Calculated properties

According to SCAN+rVV10, an In(Pb) center in Pb2TiNbO6 (Fm-3m) (1 in 8) (remark: doubtful) has a density of states within about 0.4 eV of the Fermi level of 0.214 states/eV per atom.
At the r²SCAN+SOC level, an Al(Ge) center in Sc3CoIn3Ge2 (P31m) (1 in 6) shows a density of states within about 0.4 eV of the Fermi level of 0.368 states/eV per atom.
At the r²SCAN level, a P(O) center (next to 1 Ir and 1 W) in IrWO5 (Pm) (1 in 20) shows a density of states within about 0.4 eV of the Fermi level of 0.282 states/eV per atom.
At the r²SCAN level, a V(Mg)^{0} center in Mg2LaSi2 (I4/mmm) (25-atom cell) shows a density of states within about 0.4 eV of the Fermi level of 0.459 states/eV per atom.
According to r²SCAN, a Pt(Pd) center in Ca6Pd2Ge (P31m) (1 in 6) has a density of states within about 0.4 eV of the Fermi level of 0.552 states/eV per atom.
At the OFR2 level, a Mn(Nb) center in L12 NbRu3 (1 in 8) shows a density of states within about 0.4 eV of the Fermi level of 1.107 states/eV per atom, a spin polarisation near the Fermi level of 1.22 % and a largest spin moment on one atom of 2.486 μB.
According to OFR2, Ta4Cr9 (R-3m) has a density of states within about 0.4 eV of the Fermi level of 0.883 states/eV per atom.
At the r²SCAN level, a Ti(Sc) center in ScNbAs (P4/nmm) (1 in 8) shows a density of states within about 0.4 eV of the Fermi level of 0.549 states/eV per atom.
At the rVV10 level, P substituting for S (site 3 of 7) in TaMo3S7Se (P3m1) (1 in 28) shows a density of states within about 0.4 eV of the Fermi level of 0.198 states/eV per atom.
According to r²SCAN+rVV10, a Pb(In) center in Hf2Ir2Co2InGa (P-4m2) (1 in 4) has a density of states within about 0.4 eV of the Fermi level of 0.299 states/eV per atom, a spin polarisation near the Fermi level of 71.82 %, a net spin moment of the cell of 9.122 μB and a largest spin moment on one atom of 1.387 μB.
At the r²SCAN+SOC level, a neutral Ge vacancy (site 8 of 8) in Sn3SiGe4 (Cm) (48-atom cell) (remark: doubtful: a label or description may not fit the structure that was computed) shows a density of states within about 0.4 eV of the Fermi level of 0.153 states/eV per atom.
At the r²SCAN+SOC level, Se substituting for B in α-MoB2 (P6/mmm) (1 in 16) shows a density of states within about 0.4 eV of the Fermi level of 0.503 states/eV per atom.
According to AM05, Al substituting for Ni (site 1 of 3) in Ni3Bi2Se2 (C2/m) (1 in 12) has a density of states within about 0.4 eV of the Fermi level of 0.419 states/eV per atom.
At the BEEF-vdW level, CaMgAg2Au3 (C2) shows a density of states within about 0.4 eV of the Fermi level of 0.322 states/eV per atom and an energy of mixing from CaMgAg5 and CaMgAu5 in the I-4m2 structure of -44.13 meV/atom.
According to MS-PBEl, Ag substituting for Pt in Pt2Si (I4/mmm) (1 in 16) has a density of states within about 0.4 eV of the Fermi level of 0.273 states/eV per atom.
According to r²SCAN, a V(N)^{0} center in Zr6NO2 (Pnnm) (36-atom cell) has a density of states within about 0.4 eV of the Fermi level of 0.535 states/eV per atom.
At the PBEsol level, a La(Ba) center in Ba2CuO3 (Immm) (1 in 10) (remark: doubtful: the average over energy may be far from the value at the Fermi level itself, and can even change the other way) shows a density of states within about 0.4 eV of the Fermi level of 0.169 states/eV per atom.
At the r²SCAN+rVV10 level, Zr2NiSi2 (C2/m) shows a density of states within about 0.4 eV of the Fermi level of 0.509 states/eV per atom.
According to optB88-vdW, Pd5CuIn2 (Pbam) has a density of states within about 0.4 eV of the Fermi level of 0.368 states/eV per atom.
At the r²SCAN+SOC level, a Sr(U) center in UReB3 (P6_3/mmc) (1 in 6) shows a density of states within about 0.4 eV of the Fermi level of 0.514 states/eV per atom.
At the PBEsol level, BaCu3O4 (Cmmm) (remark: doubtful: the moment doesn't fit the electron count, so bands are partly filled on this k-mesh) shows a density of states within about 0.4 eV of the Fermi level of 0.337 states/eV per atom, a spin polarisation near the Fermi level of 4.13 % and a largest spin moment on one atom of 0.178 μB.
At the PBEsol level, an In(Pd) center (8-fold site) in Sr2CaPd3Sb4 (C222) (1 in 9) shows a density of states within about 0.4 eV of the Fermi level of 0.379 states/eV per atom.
At the HSE12 level, a V(S)^{0} center (site 2 of 5) in Hf2Zr2TaS10 (P-3m1) (45-atom cell) shows a density of states within about 0.4 eV of the Fermi level of 0.137 states/eV per atom.
At the TM level, Li substituting for Mn in L12 MnPt3 (Pm-3m) (1 in 8) shows a density of states within about 0.4 eV of the Fermi level of 0.795 states/eV per atom, a spin polarisation near the Fermi level of 23.55 %, a net spin moment of the cell of 29.87 μB and a largest spin moment on one atom of 3.839 μB.
At the HSEsol level, Ge4Bi3InTe10 (Pm) shows a density of states within about 0.4 eV of the Fermi level of 0.180 states/eV per atom.
At the r²SCAN level, a H(i)^{0} center in BaPtAl6 (P4/mmm) (32-atom cell) shows a density of states within about 0.4 eV of the Fermi level of 0.278 states/eV per atom.
According to PBEsol, Sc4C2SbTe (P-6m2) has a density of states within about 0.4 eV of the Fermi level of 0.346 states/eV per atom.
At the LDA level, a Pb(Al) center (site 1 of 2) in D022 vanadium trialuminide (I4/mmm) (1 in 27) shows a density of states within about 0.4 eV of the Fermi level of 0.380 states/eV per atom.
At the SCAN+rVV10 level, CaTi4O8 (R-3m) shows a density of states within about 0.4 eV of the Fermi level of 0.521 states/eV per atom.
At the r²SCAN+SOC level, Ti substituting for Hf in HfNbNiGe2 (C2/m) (1 in 6) shows a density of states within about 0.4 eV of the Fermi level of 0.490 states/eV per atom.
According to AM05, MgZr3Sc3Sn (Pm) has a density of states within about 0.4 eV of the Fermi level of 1.274 states/eV per atom.
According to HSE06, Sr4Pd4Au4As4BiSb3 (I4mm) has a density of states within about 0.4 eV of the Fermi level of 0.343 states/eV per atom and an energy of mixing from SrPdAuAsSb and SrPdAuAsBi in the P4/nmm structure of -2.483 meV/atom.